Compound  Space group  Theory  Result
Mg2Rh4Si3  Cmce  r²SCAN  density 6.87 g/cm³
La₃Si₂O₇Cl₃  P2₁  r²SCAN  bulk over shear modulus 1.91; longitudinal sound speed 5.56 km/s; transverse sound speed 3.09 km/s; mean sound speed 3.44 km/s; Debye temperature 403 K; minimum lattice thermal conductivity 1.0 W/(m K)
ScRh₂Al  Fm3̄m  r²SCAN  shear modulus 95.8 GPa; Young's modulus 244 GPa; Poisson ratio 0.27; density 7.80 g/cm³; hydrostatic bulk modulus 180 GPa; universal anisotropy index 0.05
ThTiSi₃  P6₃/mmc  r²SCAN  interband ε2 (3 eV) 17; interband ε2 (5 eV) 14
diplutonium trioxide (Pu₂O₃)  P3̄m1  r2SCAN+U  mean Bader basin volume (Pu) 18.1 Å³; mean Bader basin volume (O) 13.1 Å³
RbMnOsO₆  P312  r²SCAN  field gradient Vzz (Rb) -4.40 ×10²¹ V/m²; field gradient's asymmetry (Rb) 0.05; quadrupole coupling size (Rb) 14.2 MHz; highest NQR line (Rb) 7.10 MHz; field gradient Vzz (Mn) -0.54 ×10²¹ V/m²; field gradient's asymmetry (Mn) 0.72
YPu₅P₆  C2/m  r²SCAN  mean Bader basin volume (Y) 15.3 Å³; mean Bader basin volume (Pu) 20.7 Å³; mean Bader basin volume (P) 27.0 Å³
AuZn₃Ga  P2₁  r²SCAN  nearest neighbours (Zn–Ga) 2.58 Å; nearest neighbours (Au–Ga) 2.61 Å; nearest neighbours (Zn–Zn) 2.61 Å
FeNi₃Al  C2/m  r2SCAN + spin-orbit coupling  spin magnetisation 0.79 T
LaPd₂Pt₃  P6/mmm  r²SCAN  quadrupole coupling size (Pd) 118 MHz; highest NQR line (Pd) 35.4 MHz
BaAuAl₂  R3̄m  r²SCAN  formation energy -0.5 eV/atom
Cs₃Ca₂H₇  Cmmm  r2SCAN+rVV10 shifted to the HSE06 gap  refractive index at long wavelengths 1.76; electronic permittivity 3.09; refractive index at 589 nm 1.81; birefringence at long wavelengths 0.007; birefringence at 589 nm 0.011; Abbe number 21